Calculated properties

Q: What does PET-OMat-S+D3(BJ) (machine-learned potential) give for BaFe$_{2}$HfO$_{6}$ (space group R3) (remark: without LO-TO splitting)?
A: The top optical phonon is 659 cm-1.

Q: What does PBE give for praseodymium cobalt germanide (PrCo₆Ge₆) (space group Cmcm, orthorhombic)?
A: The volume is 14.0 Å³/atom.

Task: estimate the PBE result for PbPdCo2O4 (space group P2/m).
Answer: energy of formation -0.85 eV/atom

Q: What does HSE06 give for NiNb$_{2}$O$_{6}$ (space group P$\bar{1}$)?
A: The calculated band gap is 3.72 eV.
Measurements on NiNb2O6 (columbite-type orthorhombic, Pbcn) find a band gap of 2.2 eV.

Q: What does PET-OMat-S (machine-learned potential) give for Ta2NbCN2 (space group Imm2) (-2% biaxial strain in the (001) plane)?
A: The volume is 11.6 Å³/atom.

Task: estimate the PBEsol result for Mg$_{2}$CdZn$_{2}$Te$_{5}$ (space group Imm2) (+1.5% (010) biaxial strain).
Answer: energy relative to the unstrained cell 3.204 meV/atom and mean in-plane stress, positive in tension 1.090 GPa

Q: What does PBEsol give for NaLiNb2O6 (space group R3) (-2.4% uniaxial strain along [0001])?
A: The mean electron mass is 1.23 m_e.

Task: estimate the PBEsol result for cubic LuYAl₂O₆ (space group Fm-3m, no. 225) (at 8 gigapascals).
Answer: lattice constant a 7.239 Å, density 7.245 g/cm³, mean distance to the nearest neighbour 1.960 Å, shortest distance from Lu to its first shell of neighbours 2.560 Å, longest distance from Lu to its first shell of neighbours 2.560 Å and change in volume -3.373 %